HfPScSe in No. 160
functional: r2SCAN meta-GGA
normalized first moment of the occupied Se 4p projected density of states about EF: -4.83 eV